bare MgO(100), top Mg atom (originally bonded to 5 O) carrying 2 Cl and 1 TMEDA (the surface has 2 H on its O atoms; TMEDA = tetramethylethylenediamine), 1.41 nm² cell by r2SCAN+rVV10 (remark: a state may be metastable) → QTAIM charge of the Mg atom 1.71 e, total Bader charge on the ligands -1.82 e, displacement of the Mg atom away from the surface 2.19 Å, minimum Mg-surface bond length 1.96 Å, residual coordination number of the Mg atom to the surface 1
diamond cubic Si (Fd-3m), single vacancy, charge +1, spin 1/2, about D2d symmetry, nucleus: Si with 4 Si at 2.34 to 2.39 Å, 2.35 Å from the atom with the most spin, mean of 8 alike by HSE06 (remark: the ground state is unsure; may not be the lowest state of this charge; not fully relaxed; not the lowest state that a search found) → integrated spin magnetization in the atom's Voronoi volume 0.021 electrons, s contribution to the site's PAW-sphere spin magnetisation 0.001 electrons, p-projected spin magnetization within the atom's PAW sphere 0.006 electrons, d contribution to the site's PAW-sphere spin magnetisation 0.001 electrons